Simulation summary

| crystal | space group | system | method | result | lab value |
|---|---|---|---|---|---|
| antiferroelectric sodium cyanide | Pmmn | - | r²SCAN | calculated density 1.72 g/cm³; energy relative to competing phases 191 meV per atom; E_coh 4.79 eV per atom | NaCN (cubic, Fm-3m): density 1.6 g/cm³ |
| fluorite-type vanadium dihydride | - | non-spin-polarized | r²SCAN | calculated density 4.79 g/cm³; E_coh 3.35 eV per atom; DOS at the Fermi level 0.443 per eV per atom | VH2 (Fm-3m): density 4.51 g/cm³, cohesive energy 3.42 eV per atom |
| trigonal potassium aluminum tungstate (KAlW₂O₈) | P-3m1 | - | r²SCAN | calculated density 4.96 g/cm³; energy relative to competing phases 11 meV per atom; E_coh 6.15 eV per atom | - |
| Mg2PdIn2 | P4/mmm | - | r2SCAN+rVV10 | calculated density 6.34 g/cm³; energy relative to competing phases 37 meV per atom; E_coh 3.02 eV per atom; DOS at the Fermi level 0.28 per eV per atom | - |
| NCl3 | P63 | - | optB86b-vdW | calculated density 2.16 g/cm³; energy relative to competing phases 499 meV per atom | NCl3 (Pnma): density 2.05 g/cm³ (single crystal, measured density) |
| orthorhombic AsO₅Ta | P2₁2₁2₁ | - | r²SCAN | calculated density 5.23 g/cm³; energy relative to competing phases -56 meV per atom; E_coh 5.80 eV per atom | - |
| orthorhombic HgYb₂ | Pnma | - | r²SCAN | calculated density 10.74 g/cm³; energy relative to competing phases -28 meV per atom; E_coh 1.97 eV per atom; DOS at the Fermi level 1.31 per eV per atom | - |
| orthorhombic Mg₆N₂PSb | Imm2 | - | r²SCAN | calculated density 3.52 g/cm³; energy relative to competing phases 24 meV per atom; E_coh 3.38 eV per atom | - |